a-In–Ga–Zn–O with cation ratio In:Ga:Zn = 5:1:3, O atom (bonded to 2 In and 1 Zn; 3.06 Å from the defect) at an O vacancy with one H 2.5 Å away (charge -1; as H on metal; the missing O was bonded to 3 In and 1 Zn; the metals nearest to the vacant site are In at 1.6 Å, In at 1.8 Å, Zn at 2.7 Å, In at 2.7 Å and In at 3.3 Å) | DFT-r2SCAN (remark: not checked against measurements; a learned potential made the glass; metals trap two of the electrons, and in HSE06 such forms are almost never as stable as charge +1; without the cell's charged background, about 0.2 eV higher per unit of positive charge; with the core hole its sign may differ) | initial-state O 1s binding energy relative to the average for oxygen in the defect-free film: -0.17 eV | initial-state O 1s core-level binding energy shift relative to the same atom in the defect-free structure: 0.05 eV
a-In–Ga–Zn–O with cation ratio In:Ga:Zn = 2:1:1, O atom (bonded to 1 In and 2 Ga; 3.51 Å from the defect) at an O vacancy with one H 2.6 Å away (charge -1; as H on metal; the missing O was bonded to 1 In, 1 Ga and 2 Zn; the metals nearest to the vacant site are Ga at 1.6 Å, In at 1.7 Å, Zn at 2.2 Å, Zn at 2.3 Å and Zn at 3.6 Å) | DFT-r2SCAN (remark: not checked against measurements; a learned potential made the glass; metals trap two of the electrons, and in HSE06 such forms are almost never as stable as charge +1; without the cell's charged background, about 0.2 eV higher per unit of positive charge; with the core hole its sign may differ) | initial-state O 1s binding energy relative to the average for oxygen in the defect-free film: -0.18 eV | initial-state O 1s core-level binding energy shift relative to the same atom in the defect-free structure: -0.27 eV
amorphous oxide of In and Ga in the atomic ratio 1:1, O atom (bonded to 2 In and 1 Ga; 3.61 Å from the defect) at an O vacancy (charge +2; the missing O was bonded to 1 In and 2 Ga; nearest metals Ga at 2.2 Å, Ga at 2.3 Å, In at 2.5 Å, Ga at 2.8 Å and Ga at 3.6 Å) | DFT-r2SCAN (remark: not checked against measurements; a learned potential made the glass; without the cell's charged background, about 0.2 eV higher per unit of positive charge; with the core hole its sign may differ) | initial-state O 1s binding energy relative to the average for oxygen in the defect-free film: -0.15 eV | initial-state O 1s core-level binding energy shift relative to the same atom in the defect-free structure: 0.26 eV
a-In–Ga–Zn–O with cation ratio In:Ga:Zn = 1:3:6, O atom (bonded to 2 Ga and 1 Zn; 2.89 Å from the defect) at an O vacancy holding two H (charge 0; as two H on metals; the missing O was bonded to 2 Ga and 1 Zn; nearest metals Ga at 1.8 Å, Ga at 1.9 Å, Zn at 2.5 Å, Ga at 2.6 Å and Zn at 3.2 Å) | DFT-r2SCAN (remark: not checked against measurements; a learned potential made the glass; with the core hole its sign may differ) | initial-state O 1s binding energy relative to the average for oxygen in the defect-free film: 0.34 eV | initial-state O 1s core-level binding energy shift relative to the same atom in the defect-free structure: 0.02 eV
amorphous Ga-Zn oxide (Ga:Zn = 1:5), O atom (bonded to 1 Ga and 3 Zn; 2.94 Å from the defect) at an O vacancy (charge +2; the missing O was bonded to 1 Ga and 3 Zn; nearest metals Zn at 2.2 Å, Zn at 2.4 Å, Zn at 2.8 Å, Ga at 2.9 Å and Ga at 3.1 Å) | DFT-r2SCAN (remark: not checked against measurements; a learned potential made the glass; includes a lasting rearrangement of the glass; without the cell's charged background, about 0.2 eV higher per unit of positive charge; with the core hole its sign may differ) | initial-state O 1s binding energy relative to the average for oxygen in the defect-free film: 0.66 eV | initial-state O 1s core-level binding energy shift relative to the same atom in the defect-free structure: 0.41 eV
amorphous oxide of Ga and Zn in the atomic ratio 1:2, O atom (bonded to 1 Ga and 2 Zn; 2.86 Å from the defect) at interstitial H (charge -1; as H on metal; nearest metals Ga at 1.6 Å, Zn at 2.9 Å, Zn at 3.1 Å, Ga at 3.2 Å and Zn at 3.4 Å) | DFT-r2SCAN (remark: not checked against measurements; a learned potential made the glass; usually not the lowest form at this charge; without the cell's charged background, about 0.2 eV higher per unit of positive charge; with the core hole its sign may differ) | initial-state O 1s binding energy relative to the average for oxygen in the defect-free film: -0.62 eV | initial-state O 1s core-level binding energy shift relative to the same atom in the defect-free structure: 0.00 eV
a-In–Ga–Zn–O with cation ratio In:Ga:Zn = 1:3:2, O atom (neighbours Ga at 1.80 Å (which has 5 O), Zn at 2.00 Å (5 O), In at 2.12 Å (5 O); 3.04 Å from the defect) at an O vacancy (charge +2; the missing O was bonded to 2 Ga and 1 Zn; nearest metals Ga at 1.9 Å, Zn at 2.1 Å, Ga at 2.6 Å, Ga at 3.2 Å and Zn at 3.3 Å) | DFT-r2SCAN (remark: not checked against measurements; a learned potential made the glass; without the cell's charged background, about 0.2 eV higher per unit of positive charge; with the core hole its sign may differ) | initial-state O 1s binding energy relative to the average for oxygen in the defect-free film: -0.07 eV | initial-state O 1s core-level binding energy shift relative to the same atom in the defect-free structure: -0.80 eV
amorphous oxide of In and Zn in the atomic ratio 2:1, O atom (bonded to 1 In and 2 Zn; to 1 In and 3 Zn without the defect; 2.39 Å from the defect) at an O vacancy holding two H (charge +2; as one H on metal and a hydroxyl; the missing O was bonded to 1 In and 2 Zn; nearest metals Zn at 1.7 Å, In at 2.1 Å, Zn at 2.5 Å, In at 3.4 Å and In at 3.5 Å) | DFT-r2SCAN (remark: not checked against measurements; a learned potential made the glass; without the cell's charged background, about 0.2 eV higher per unit of positive charge; with the core hole its sign may differ) | initial-state O 1s binding energy relative to the average for oxygen in the defect-free film: 0.21 eV | initial-state O 1s core-level binding energy shift relative to the same atom in the defect-free structure: -0.30 eV
amorphous In-Ga-Zn oxide (In:Ga:Zn = 4:1:1), O atom (bonded to 3 In; 3.58 Å from the defect) at an O vacancy (charge +2; the missing O was bonded to 4 In; nearest metals In at 2.2 Å, In at 2.4 Å, In at 2.5 Å, In at 2.7 Å and In at 3.6 Å) | DFT-r2SCAN (remark: not checked against measurements; a learned potential made the glass; without the cell's charged background, about 0.2 eV higher per unit of positive charge; with the core hole its sign may differ) | initial-state O 1s binding energy relative to the average for oxygen in the defect-free film: 0.00 eV | initial-state O 1s core-level binding energy shift relative to the same atom in the defect-free structure: 0.19 eV
amorphous oxide of In and Ga in the atomic ratio 3:1, O atom (bonded to 4 In; 3.40 Å from the defect) at an O vacancy (charge +2; the missing O was bonded to 4 In; nearest metals In at 2.1 Å, In at 2.2 Å, In at 2.4 Å, In at 2.6 Å and In at 3.5 Å) | DFT-r2SCAN (remark: not checked against measurements; a learned potential made the glass; the structure isn't a minimum in HSE06; without the cell's charged background, about 0.2 eV higher per unit of positive charge; with the core hole its sign may differ) | initial-state O 1s binding energy relative to the average for oxygen in the defect-free film: 0.17 eV | initial-state O 1s core-level binding energy shift relative to the same atom in the defect-free structure: 0.04 eV
amorphous oxide of In and Ga in the atomic ratio 2:1, O atom (bonded to 3 In and 1 Ga; 3.12 Å from the defect) at interstitial H (charge +1; as a hydroxyl; nearest metals In at 2.3 Å, Ga at 2.4 Å, Ga at 2.7 Å, In at 3.0 Å and In at 3.2 Å) | DFT-r2SCAN (remark: not checked against measurements; a learned potential made the glass; without the cell's charged background, about 0.2 eV higher per unit of positive charge; with the core hole its sign may differ) | initial-state O 1s binding energy relative to the average for oxygen in the defect-free film: 0.80 eV | initial-state O 1s core-level binding energy shift relative to the same atom in the defect-free structure: 0.30 eV
amorphous oxide of In and Ga in the atomic ratio 1:5, O atom (bonded to 3 In and 1 Ga; 3.55 Å from the defect) at interstitial H (charge +1; as a hydroxyl; nearest metals Ga at 2.3 Å, Ga at 2.5 Å, Ga at 2.7 Å, In at 2.9 Å and In at 3.1 Å) | DFT-r2SCAN (remark: not checked against measurements; a learned potential made the glass; without the cell's charged background, about 0.2 eV higher per unit of positive charge; with the core hole its sign may differ) | initial-state O 1s binding energy relative to the average for oxygen in the defect-free film: 0.21 eV | initial-state O 1s core-level binding energy shift relative to the same atom in the defect-free structure: 0.00 eV
amorphous In-Ga-Zn oxide (In:Ga:Zn = 3:2:1), O atom (bonded to 1 Ga and 2 Zn; 3.54 Å from the defect) at interstitial H (charge +1; as a hydroxyl; nearest metals Zn at 2.3 Å, In at 2.4 Å, In at 2.6 Å, In at 2.7 Å and In at 3.5 Å) | DFT-r2SCAN (remark: not checked against measurements; a learned potential made the glass; without the cell's charged background, about 0.2 eV higher per unit of positive charge; with the core hole its sign may differ) | initial-state O 1s binding energy relative to the average for oxygen in the defect-free film: -0.20 eV | initial-state O 1s core-level binding energy shift relative to the same atom in the defect-free structure: 0.07 eV
amorphous-phase Ga2O3, O atom (bonded to 3 Ga; 3.54 Å from the defect) at interstitial H (charge -1; as a hydroxyl; nearest metals Ga at 2.4 Å, Ga at 2.6 Å, Ga at 3.0 Å, Ga at 3.4 Å and Ga at 3.4 Å) | DFT-r2SCAN (remark: not checked against measurements; a learned potential made the glass; metals trap two of the electrons; includes a lasting rearrangement of the glass; without the cell's charged background, about 0.2 eV higher per unit of positive charge; with the core hole its sign may differ) | initial-state O 1s binding energy relative to the average for oxygen in the defect-free film: 0.02 eV | initial-state O 1s core-level binding energy shift relative to the same atom in the defect-free structure: -0.03 eV
amorphous oxide of Ga and Zn in the atomic ratio 1:1, O atom (bonded to 2 Ga and 1 Zn; 2.94 Å from the defect) at interstitial H (charge +1; as a hydroxyl; nearest metals Zn at 2.3 Å, Ga at 2.6 Å, Ga at 2.6 Å, Zn at 2.6 Å and Zn at 2.7 Å) | DFT-r2SCAN (remark: not checked against measurements; a learned potential made the glass; without the cell's charged background, about 0.2 eV higher per unit of positive charge; with the core hole its sign may differ) | initial-state O 1s binding energy relative to the average for oxygen in the defect-free film: 0.38 eV | initial-state O 1s core-level binding energy shift relative to the same atom in the defect-free structure: 0.38 eV
amorphous Ga-Zn oxide (Ga:Zn = 2:1), O atom (bonded to 3 Ga; 3.47 Å from the defect) at an O vacancy holding two H (charge 0; as two H on metals; the missing O was bonded to 2 Ga and 2 Zn; nearest metals Zn at 1.7 Å, Ga at 2.0 Å, Ga at 2.2 Å, Zn at 2.4 Å and Zn at 3.5 Å) | DFT-r2SCAN (remark: not checked against measurements; a learned potential made the glass; with the core hole its sign may differ) | initial-state O 1s binding energy relative to the average for oxygen in the defect-free film: -0.18 eV | initial-state O 1s core-level binding energy shift relative to the same atom in the defect-free structure: 0.05 eV
amorphous-phase InGaZnO4, O atom (bonded to 2 In and 2 Ga; 3.56 Å from the defect) at an O vacancy holding one H (charge -1; as H on metal; the missing O was bonded to 3 In and 1 Zn; nearest metals In at 2.1 Å, In at 2.1 Å, In at 2.4 Å, Zn at 2.4 Å and Zn at 3.0 Å) | DFT-r2SCAN (remark: not checked against measurements; a learned potential made the glass; it may ionize in a larger cell; metals trap two of the electrons, and in HSE06 such forms are almost never as stable as charge +1; without the cell's charged background, about 0.2 eV higher per unit of positive charge; with the core hole its sign may differ) | initial-state O 1s binding energy relative to the average for oxygen in the defect-free film: 0.03 eV | initial-state O 1s core-level binding energy shift relative to the same atom in the defect-free structure: -0.09 eV
a-In–Ga–Zn–O with cation ratio In:Ga:Zn = 1:2:1, O atom (bonded to 1 In and 2 Ga; 2.81 Å from the defect) at an O vacancy (charge 0; the missing O was bonded to 1 In, 1 Ga and 1 Zn; nearest metals In at 1.3 Å, Ga at 1.7 Å, Zn at 3.2 Å, In at 3.4 Å and Zn at 3.5 Å) | DFT-r2SCAN (remark: not checked against measurements; a learned potential made the glass; includes a lasting rearrangement of the glass; with the core hole its sign may differ) | initial-state O 1s binding energy relative to the average for oxygen in the defect-free film: 0.33 eV | initial-state O 1s core-level binding energy shift relative to the same atom in the defect-free structure: 0.02 eV
a-In–Ga–Zn–O with cation ratio In:Ga:Zn = 1:1:2, O atom (bonded to 2 Ga and 1 Zn; 3.77 Å from the defect) at interstitial H (charge -1; as a hydroxyl; nearest metals Zn at 2.5 Å, Zn at 2.6 Å, Ga at 2.7 Å, In at 2.9 Å and Zn at 3.0 Å) | DFT-r2SCAN (remark: not checked against measurements; a learned potential made the glass; metals trap two of the electrons, and in HSE06 such forms are almost never as stable as charge +1; includes a lasting rearrangement of the glass; without the cell's charged background, about 0.2 eV higher per unit of positive charge; with the core hole its sign may differ) | initial-state O 1s binding energy relative to the average for oxygen in the defect-free film: 0.27 eV | initial-state O 1s core-level binding energy shift relative to the same atom in the defect-free structure: -0.09 eV
a-In–Ga–Zn–O with cation ratio In:Ga:Zn = 2:1:2, O atom (bonded to 1 In and 3 Zn; 3.35 Å from the defect) at interstitial H (charge -1; as H on metal; nearest metals Zn at 1.6 Å, In at 1.9 Å, Ga at 3.4 Å, Zn at 3.5 Å and Zn at 3.5 Å) | DFT-r2SCAN (remark: not checked against measurements; a learned potential made the glass; usually not the lowest form at this charge; without the cell's charged background, about 0.2 eV higher per unit of positive charge; with the core hole its sign may differ) | initial-state O 1s binding energy relative to the average for oxygen in the defect-free film: 0.01 eV | initial-state O 1s core-level binding energy shift relative to the same atom in the defect-free structure: 0.16 eV
amorphous In-Ga-Zn oxide (In:Ga:Zn = 4:2:3), O atom (bonded to 4 In; 3.74 Å from the defect) at an O vacancy with one H 3.4 Å away (charge -1; as H on metal; the missing O was bonded to 1 In, 1 Ga and 2 Zn; the metals nearest to the vacant site are In at 1.4 Å, In at 2.1 Å, In at 2.1 Å, Zn at 3.0 Å and Ga at 3.4 Å) | DFT-r2SCAN (remark: not checked against measurements; a learned potential made the glass; metals trap two of the electrons, and in HSE06 such forms are almost never as stable as charge +1; without the cell's charged background, about 0.2 eV higher per unit of positive charge; with the core hole its sign may differ) | initial-state O 1s binding energy relative to the average for oxygen in the defect-free film: 0.48 eV | initial-state O 1s core-level binding energy shift relative to the same atom in the defect-free structure: -0.12 eV
a-In–Ga–Zn–O with cation ratio In:Ga:Zn = 2:1:3, O atom (bonded to 4 Zn; 2.98 Å from the defect) at an O vacancy holding one H (charge +1; as H on metal; the missing O was bonded to 1 Ga and 3 Zn; nearest metals Zn at 1.8 Å, Zn at 2.0 Å, Zn at 2.3 Å, Ga at 2.9 Å and Zn at 3.4 Å) | DFT-r2SCAN (remark: not checked against measurements; a learned potential made the glass; without the cell's charged background, about 0.2 eV higher per unit of positive charge; with the core hole its sign may differ) | initial-state O 1s binding energy relative to the average for oxygen in the defect-free film: 0.02 eV | initial-state O 1s core-level binding energy shift relative to the same atom in the defect-free structure: -0.08 eV
a-In–Ga–Zn–O with cation ratio In:Ga:Zn = 2:3:1, O atom (bonded to 1 In and 2 Ga; 2.76 Å from the defect) at an O vacancy holding one H (charge +1; as H on metal; the missing O was bonded to 2 Ga and 1 Zn; nearest metals Ga at 1.7 Å, Zn at 2.2 Å, Ga at 2.2 Å, Zn at 2.8 Å and Ga at 3.2 Å) | DFT-r2SCAN (remark: not checked against measurements; a learned potential made the glass; includes a lasting rearrangement of the glass; without the cell's charged background, about 0.2 eV higher per unit of positive charge; with the core hole its sign may differ) | initial-state O 1s binding energy relative to the average for oxygen in the defect-free film: 0.34 eV | initial-state O 1s core-level binding energy shift relative to the same atom in the defect-free structure: 0.14 eV
amorphous Ga-Zn oxide (Ga:Zn = 5:1), O atom (bonded to 2 Ga and 2 Zn; to 3 Ga without the defect; 2.52 Å from the defect) at an O vacancy (charge +2; the missing O was bonded to 2 Ga and 1 Zn; nearest metals Zn at 2.2 Å, Ga at 2.4 Å, Ga at 2.9 Å, Zn at 3.3 Å and Ga at 3.3 Å) | DFT-r2SCAN (remark: not checked against measurements; a learned potential made the glass; includes a lasting rearrangement of the glass; without the cell's charged background, about 0.2 eV higher per unit of positive charge; with the core hole its sign may differ) | initial-state O 1s binding energy relative to the average for oxygen in the defect-free film: -0.25 eV | initial-state O 1s core-level binding energy shift relative to the same atom in the defect-free structure: 0.07 eV